Computed values

polar orthorhombic (Pca21) HfO2 with Sc on 12.5% of the cation sites and Ta on 12.5% of the cation sites, stress-free, one quasi-random Hf24Sc4Ta4O64 cell, single domain, axis 1 the long one and 3 along the polarization as counted from fluorite
functional: LDA
remark: not checked against measurements
piezoelectric tensor component d33: -2.4 pm/V
piezoelectric tensor component d31: -2.1 pm/V
piezoelectric tensor component d32: -1.8 pm/V
piezoelectric tensor component d15: -2.3 pm/V
piezoelectric tensor component d24: 7.5 pm/V
d33,f of a substrate-clamped film along the c axis: -3.66 pm/V

polar orthorhombic (Pca21) Hf0.75Zr0.25O2 with La on 12.5% of the cation sites and compensating vacancies on 3.12% of the O sites, stress-free, one quasi-random Hf21Zr7La4O62 cell, single domain, axis 1 the long one and 3 along the polarization as counted from fluorite
functional: r2SCAN+rVV10
remark: not checked against measurements; uncertain, as one strain is very soft; functionals disagree widely
piezoelectric tensor component d33: 4.8 pm/V

wz-GaN with a cation-site Lu concentration of 25%, stress-free, one quasi-random Ga36Lu12N48 cell, single domain
functional: r2SCAN+rVV10
remark: this method missed its lab check
piezoelectric tensor component d33: 9.7 pm/V
piezoelectric tensor component d31: -4.1 pm/V
piezoelectric tensor component d15: -3.9 pm/V
d33,f of a substrate-clamped film along the c axis: 5.89 pm/V

wurtzite-structure AlN containing 16.7 at.% calcium and 16.7 at.% silicon relative to total cations, stress-free, one quasi-random Al32Ca8Si8N48 cell, single domain
functional: r2SCAN+rVV10
remark: this method missed its lab check; functionals disagree widely
piezoelectric tensor component d33: 5.2 pm/V
d33,f of a substrate-clamped film along the c axis: 3.51 pm/V

polar orthorhombic (Pca21) HfO2 with La on 6.25% of the cation sites, Si on 3.12% of the cation sites and compensating vacancies on 1.56% of the O sites, stress-free, one quasi-random Hf29La2SiO63 cell, single domain, axis 1 the long one and 3 along the polarization as counted from fluorite
functional: r²SCAN
remark: not checked against measurements; a more distorted form of the stress-free polar phase is lower
piezoelectric tensor component d33: -1.4 pm/V
piezoelectric tensor component d31: -4.0 pm/V
piezoelectric tensor component d32: -1.4 pm/V
piezoelectric tensor component d15: -2.6 pm/V
piezoelectric tensor component d24: 8.5 pm/V
d33,f of a substrate-clamped film along the c axis: -3.12 pm/V

wurtzite-type AlN doped with hafnium on 2.08% of the cation sites and carbon on 2.08% of the anion sites, stress-free, one quasi-random Al47HfCN47 cell, single domain
functional: HSE06
remark: the same calculation in r2SCAN+rVV10 missed its lab check
piezoelectric tensor component d33: 6.3 pm/V
piezoelectric tensor component d31: -2.5 pm/V
piezoelectric tensor component d15: -2.5 pm/V
d33,f of a substrate-clamped film along the c axis: 4.77 pm/V

polar orthorhombic (Pca21) HfO2 with Sn on 18.8% of the cation sites, stress-free, one quasi-random Hf26Sn6O64 cell, single domain, axis 1 the long one and 3 along the polarization as counted from fluorite
functional: r2SCAN+rVV10
remark: not checked against measurements; uncertain, as one strain is very soft
piezoelectric tensor component d33: -5.0 pm/V
piezoelectric tensor component d31: -12.9 pm/V
piezoelectric tensor component d32: -0.4 pm/V
piezoelectric tensor component d15: -7.8 pm/V
piezoelectric tensor component d24: 2.8 pm/V

wurtzite Al0.67Sc0.33N with Ga on 50% of the cation sites, stress-free, one quasi-random Ga24Sc16Al8N48 cell, single domain
functional: LDA
remark: the same calculation in r2SCAN+rVV10 missed its lab check
piezoelectric tensor component d33: 16.3 pm/V
piezoelectric tensor component d31: -6.3 pm/V
piezoelectric tensor component d15: -3.5 pm/V
d33,f of a substrate-clamped film along the c axis: 8.87 pm/V

wurtzite-structure GaN containing 33.3 at.% magnesium and 16.7 at.% niobium relative to total cations, stress-free, one quasi-random Ga24Mg16Nb8N48 cell, single domain
functional: HSE06
remark: the same calculation in r2SCAN+rVV10 missed its lab check
piezoelectric tensor component d33: 11.6 pm/V
piezoelectric tensor component d31: -3.9 pm/V
piezoelectric tensor component d15: -2.3 pm/V
d33,f of a substrate-clamped film along the c axis: 7.89 pm/V

polar orthorhombic (Pca21) HfO2 with Tb on 12.5% of the cation sites and compensating vacancies on 3.12% of the O sites, stress-free, one quasi-random Hf28Tb4O62 cell, single domain, axis 1 the long one and 3 along the polarization as counted from fluorite
functional: LDA
remark: not checked against measurements
piezoelectric tensor component d33: -1.9 pm/V
piezoelectric tensor component d31: 3.0 pm/V
piezoelectric tensor component d32: -3.1 pm/V
piezoelectric tensor component d15: 5.4 pm/V
piezoelectric tensor component d24: 10.5 pm/V
d33,f of a substrate-clamped film along the c axis: -1.99 pm/V

w-AlN with 41.7% Sc on the cation sublattice, ordered as complete columns parallel to c, stress-free, Al28Sc20N48 cell, single domain
functional: LDA
piezoelectric tensor component d33: 64.6 pm/V
piezoelectric tensor component d31: -21.8 pm/V
piezoelectric tensor component d15: -2.1 pm/V
d33,f of a substrate-clamped film along the c axis: 22.99 pm/V

wz-AlN with a cation-site Y concentration of 16.7%, stress-free, one quasi-random Al40Y8N48 cell, single domain
functional: LDA
remark: the same calculation in r2SCAN+rVV10 missed its lab check
piezoelectric tensor component d33: 11.5 pm/V
piezoelectric tensor component d31: -4.9 pm/V
piezoelectric tensor component d15: -4.7 pm/V
d33,f of a substrate-clamped film along the c axis: 7.12 pm/V

Pca2_1 HfO2:Zr (50% of cation sites) with the dopants placed in successive adjacent cation planes perpendicular to the polar phase's c axis, stress-free, Hf16Zr16O64 cell, single domain, axis 1 the long one and 3 along the polarization as counted from fluorite
functional: LDA
remark: not checked against measurements
piezoelectric tensor component d33: -3.0 pm/V
piezoelectric tensor component d31: -1.1 pm/V
piezoelectric tensor component d32: -2.3 pm/V
piezoelectric tensor component d15: -1.8 pm/V
piezoelectric tensor component d24: 8.2 pm/V
d33,f of a substrate-clamped film along the c axis: -4.13 pm/V

polar orthorhombic Hf0.5Zr0.5O2 whose cation sites are 12.5% La and 6.25% Ge, with 3.12% of the O sites vacant to compensate, stress-free, one quasi-random Hf13Zr13La4Ge2O62 cell, single domain, axis 1 the long one and 3 along the polarization as counted from fluorite
functional: r2SCAN+rVV10
remark: not checked against measurements
piezoelectric tensor component d33: -1.5 pm/V
piezoelectric tensor component d31: 0.7 pm/V
piezoelectric tensor component d32: -0.8 pm/V
piezoelectric tensor component d15: 8.4 pm/V
piezoelectric tensor component d24: 23.6 pm/V
d33,f of a substrate-clamped film along the c axis: -1.60 pm/V

Hf0.25Zr0.75O2 (polar orthorhombic Pca2₁) doped with Ba on 6.25% of the cation sublattice and charge-balanced by vacancies on 3.12% of O sites, stress-free, one quasi-random Zr23Hf7Ba2O62 cell, single domain, axis 1 the long one and 3 along the polarization as counted from fluorite
functional: r²SCAN
remark: not checked against measurements
piezoelectric tensor component d33: -2.1 pm/V
piezoelectric tensor component d31: -3.4 pm/V
piezoelectric tensor component d32: -5.2 pm/V
piezoelectric tensor component d15: -6.5 pm/V
piezoelectric tensor component d24: 5.6 pm/V
d33,f of a substrate-clamped film along the c axis: -4.67 pm/V

polar orthorhombic (Pca21) Hf0.5Zr0.5O2 with Sc on 6.25% of the cation sites, compensating vacancies on 1.56% of the O sites and uncompensated vacancies on 3.12% of the O sites, stress-free, one quasi-random Hf15Zr15Sc2O61 cell, single domain, axis 1 the long one and 3 along the polarization as counted from fluorite
functional: HSE06
remark: not checked against measurements
piezoelectric tensor component d33: -2.3 pm/V
piezoelectric tensor component d31: -3.3 pm/V
piezoelectric tensor component d32: -1.6 pm/V
piezoelectric tensor component d15: -3.4 pm/V
piezoelectric tensor component d24: 6.4 pm/V
d33,f of a substrate-clamped film along the c axis: -3.68 pm/V